First-principles data

transition-state theory on optB88-vdW//r²SCAN+rVV10 predicts that tetrakis(dimethylamido)titanium adsorbed on a full inhibitor layer of bis(dimethylamino)dimethylsilane (bound by SiMe2(NMe2)2 + H* → SiC4H12N* + C2H7N; 2.1 per nm²) on OH-terminated amorphous SiO2 (4.1 OH nm⁻²) (surface cell area 1.45 nm², p = 10 Pa) (remark: not checked against measurements; one patch of a glass that a learned potential made; the slab has a lower form; with estimated vibrations) has a log10 of the equilibrium fractional coverage of the molecular (non-dissociated) precursor state at 250 °C, ignoring its reactions of -6.4.